crystal & symmetry & case & theory & result \\
\hline
TmFe₄Ge₂ & P4₂/mnm & neutral V_Fe, iron chemical potential at its upper limit & DFT (r2SCAN) & formation energy 1.19 eV \\
HoThCo₄(111) surface & Pmmm & - & RPBE & DFT-RPBE adsorption energy E_ads of C 1.847 eV; RPBE-calculated adsorption energy E_ads for CH₃ 0.35 eV; E_ads(C) − E_ads(CH₃) (RPBE) 1.50 eV \\
CoRu & Pmma & - & DFT (r2SCAN) & energy gain of the most stable spin configuration, collinear or otherwise, over ferromagnetic alignment 28 meV per magnetic atom \\
Na₃Sr₃Bi₂P & P-62m & - & hybrid DFT (HSE06) & calculated energy gap 1.16 eV \\